Simulation summary

compound  symmetry  functional  remark  enthalpy of formation [eV atom⁻¹]
WNi7 intermetallic  Fm-3m, no. 225  r2SCAN meta-GGA  -  0.06
Al3GaP4S12Se4  P1, no. 1  rVV10  doubtful: it includes the strain energy of another functional's geometry  -0.56
Ga4Al3P4As3  R3m, no. 160  r2SCAN meta-GGA  -  -0.56
La2Sc3Ga2N7  I4mm  GGA-PBEsol  -  -1.18
LiNbCoAl intermetallic  P-43m, no. 215  r2SCAN meta-GGA  -  -0.13
V6C3P  R3, no. 146  MS0  doubtful: it includes the strain energy of another functional's geometry  -0.39
Ba2SrY3Ag3Sn3  Imm2, no. 44  OFR2  doubtful: it includes the strain energy of another functional's geometry  -0.45
Al3B3N4P2  P3m1  PET-OMat-S (machine-learned potential)  doubtful: it includes the strain energy of another functional's geometry  -0.56